First-principles data

Compound	System	Theory	Remark	Initial-state O 1s core-level binding energy shift relative to the O average in the defect-free film [eV]	Initial-state O 1s core-level shift (CLS) from the same atom's binding energy in the pristine structure [eV]
amorphous indium zinc oxide with an atomic In:Zn ratio of 1:2	O atom (bonded to 1 In and 2 Zn; 3.75 Å from the defect) at interstitial H (charge +1; as a hydroxyl; nearest metals In at 2.5 Å, In at 2.5 Å, In at 2.6 Å, In at 2.7 Å and In at 3.5 Å)	r2SCAN meta-GGA	not checked against measurements; a learned potential made the glass; includes a lasting rearrangement of the glass; without the cell's charged background, about 0.2 eV higher per unit of positive charge; with the core hole its sign may differ	0.10	0.11